Computed values

hydroxylated α-cristobalite SiO$_{2}$(101) with 4.9 single silanols per nm², reaction O-Mg(C5H5)* + H2O + H2O → O-Mg(OH)* + CpH + H2O (co-reactant's ligand exchange; following O-H* + MgCp2 → O-Mg(C5H5)* + CpH; the grafted Mg is bonded to one O and one OH of the surface), 1.63 nm² cell by r2SCAN+rVV10 => length of the new Mg-O bond in the product 1.84 Å
α-Al$_{2}$O$_{3}$(0001), hydroxylated, 15.3 bridging OH groups/nm², reaction O-H* + MgCp2 → O-Mg(C5H5)* + CpH (first ligand exchange), 1.37 nm² cell by r2SCAN+rVV10 => length of the new Mg-O bond in the product 2.02 Å